Calculated properties

| formula | space group | case | functional | remark | maximum zone-center phonon frequency (no LO-TO splitting) [cm^-1] |
|---|---|---|---|---|---|
| γ-TiAl | P4/mmm | +2.4% shear strain between [001] and [110] | LDA | without LO-TO splitting | 325 |
| Ta2TiSi2C5 | P3m1 | - | PET-OMAD-S (machine-learned potential) | without LO-TO splitting | 779 |
| CoAgTe4 | P2/m | at 0.5 GPa | HISS | without LO-TO splitting | 264 |
| hexagonal CdHgSeTe | P-6m2 | - | r2SCAN+rVV10 | without LO-TO splitting | 156 |
| RbK3Na2As2 | P3m1 | -3% uniaxial strain along [11-20] | HSE06 | without LO-TO splitting | 176 |
| AlGeP | R3m | - | SevenNet-0 (machine-learned potential) | without LO-TO splitting | 392 |
| hexagonal Ti6InGe | P-6m2 | - | HSE06 | without LO-TO splitting | 294 |
| PtSi2 | Fm-3m | - | GAM | without LO-TO splitting | 316 |
| FePdCu2 | P4mm | -2% uniaxial strain along [100] | EAM (force field) | without LO-TO splitting | 261 |
| HSbS2 | C2/m | +1.6% biaxial strain in the (010) plane | HSE06+D3(BJ) | without LO-TO splitting | 2627 |
| TiNbAl | P63/mmc | - | MACE-MPA-0 (machine-learned potential) | without LO-TO splitting | 348 |
| cubic Fr2BaSrF6 | Fm-3m | (111) plane strained biaxially by +1% | HSE06 | without LO-TO splitting | 410 |